Computed values

With r2SCAN meta-GGA, we obtain for Y2RhAuAl4 [Amm2] an electron-phonon coupling constant λ of 0.336 and an electron mean free path at 300 K of 7.546 nm.